Simulation summary

F-terminated m-ZrO$_{2}$(-111) (18.0 F nm⁻²), surface Zr atom (bonded to 3 O and 4 F; 2.3 Å below the surface's top heavy atom; one of 3 alike) by r2SCAN+rVV10 (remark: the surface is metastable, as it has a lower form) → minimum Zr–O bond length 1.97 Å, max. Zr-O bond distance 2.24 Å, minimum Zr–F bond length 2.01 Å, max. Zr-F bond distance 2.36 Å